| compound | space group | case | method | remark | result |
|---|---|---|---|---|---|
| clean Pt(111) | - | surface Pt atom (bonded to 9 Pt, and to Ti of the adsorbate; 0.2 Å above the adsorbate-free surface's top heavy atom) beside the adsorbed product of the step Ti(NMe2)4 → Ti(NMe2)3* + NMe2*, adsorption density 0.94 nm⁻² | RPBE ΔSCF on r²SCAN+rVV10 geometries | its lab check passed, but had no case like this; the program warned about the relaxation's electronic state; the product may have lower forms | binding energy of the Pt 4f7/2 photoemission line (zero at the Fermi level, calibrated using one measured line) 71.31 eV; Pt 4f7/2 binding energy shift relative to the substrate peak 0.25 eV |
| extra carbon atom in an interstitial position near the SiO2/SiC(11-20) boundary (4H polytype) | - | 0.7 Å into the 4H-SiC from interface 2, bonded to 1 C + 3 Si at charge +2, bonded to 1 C + 3 Si at charge -2, Fermi level at the VBM of 4H-SiC, against graphite | HISS | one site in one model; its depth differs with its charge; not checked against measurements | E_form(q = +1) 0.07 eV |
| polar o-ZrO2 co-doped on the cation sublattice with Mg (6.25%) and Mo (6.25%) | - | zero external stress, random alloy modelled by one Zr28Mg2Mo2O64 SQS | HSE06 on r²SCAN+rVV10 geometries | not checked against measurements | theoretical band-gap energy (counting any defect levels) 3.24 eV |
| single Ag adatom on W(110) with both in-plane lattice constants reduced by 1.5% | - | - | RPBE | not checked against measurements | activation energy for adatom hopping along the easiest direction 0.157 eV |
| Si–Ge bond cleavage in SiH3-GeH3 (SiGe cluster model) by OH⁻ and N(CH3)4⁺ in aqueous solution | - | associative route in 1 M pre-associated etchant with 3 extra explicit solvent waters | r²SCAN-D4/SMD//B3LYP-D4 | this method missed its lab check; the change with temperature is unreliable; ωB97M-V's barriers for Ge and SiGe are far above those from measured etch rates | decadic logarithm of the Eyring–Polanyi rate per bond in s⁻¹ at 80 °C with the pre-formed etchant complex at 1 mol dm⁻³ 4.4 |
| (110) face of In0.5Ga0.5As with no preadsorbed species | - | etch step *Ga + *AsH2 + HCl(g) → *Ga-Cl + AsH3(g) (HCl turning AsH2 into AsH3, with its Cl going to Ga; once the site has reacted with 2 HCl), cell area 1.46 nm² | r²SCAN+rVV10 | its k-points omit Γ, so the gap may be too wide; the alloy is an ordered stand-in | highest occupied orbital energy of the initial slab on the absolute vacuum scale -5.71 eV; E_LUMO − E_vac of the slab before reaction -4.10 eV; highest occupied energy level of the slab relative to vacuum after the reaction step and removal of any gaseous product -5.98 eV |
| SiC (carborundum) | No. 186 | B4 structure, tensile axis ∥ [10-10], uniaxial stress state | r2SCAN | - | volumetric strain at a tensile strain of 1% 0.7 %; volumetric strain at a tensile strain of 2.5% 1.9 %; volumetric strain at a tensile strain of 5% 3.9 %; volumetric strain at a tensile strain of 7.5% 5.9 %; volumetric strain at a tensile strain of 10% 8.0 %; volumetric strain at a tensile strain of 12.5% 10.2 % |
| N_O near the SiO2/GaN polar-face interfaces | - | SiO2/GaN interface #1 (Ga-polar, (0001)), 1.3 Å on the amorphous SiO2 side, bonded to 1Ga+1Si | TASK | one site in one model; includes a wider rearrangement of the stack; the same calculation in HSE06 missed its lab check | disproportionation energy U_eff for 2 D^q → D^(q+1) + D^(q−1), q = +1 0.89 eV |
| tmeda adsorbed on Al-terminated Ni2Al3(10-11) | - | tmeda: tetramethylethylenediamine | detailed balance with unit sticking on r²SCAN+rVV10//rev-vdW-DF2 | the same calculation in rev-vdW-DF2 missed its lab check on binding energies | log10(k_d/s⁻¹) for desorption at 200 °C 1.6; log10(k_d/s⁻¹) for desorption at 300 °C 4.6; log10(k_d/s⁻¹) for desorption at 400 °C 6.7 |
| gas-phase abstraction reaction of SnCl2 with GeH3 to give SnCl and GeH3Cl | - | - | PW6B95-D3(BJ)//ωB97X-D3(BJ) | - | ΔH_rxn at 298 K -6.4 kJ/mol |
| luzonite Ga3AlAs4 | P-43m | P on Ga's site, an ordered alloy | HSE06 | - | distance between P and its nearest neighbor As in the +2 charge state 2.37 angstrom; P dopant offset from the lattice site at q = +2 0.01 angstrom; distance between P and its nearest neighbor As in the 0 charge state 2.48 angstrom; P dopant offset from the lattice site at q = 0 0.00 angstrom; distance between P and its nearest neighbor As in the -1 charge state 2.37 angstrom; P dopant offset from the lattice site at q = -1 1.17 angstrom |
| m-zirconium oxide | - | Sc_Zr–N_O, most stable geometry for each charge state | HSE06 | the spin is unsure; not checked against measurements | transition level ε(+2/+1) measured from the VBM 1.84 eV; pressure coefficient of the energy separation from the VBM up to the (+2/+1) level 0 meV/GPa; d[E_C − ε(+2/+1)]/dP -3 meV/GPa |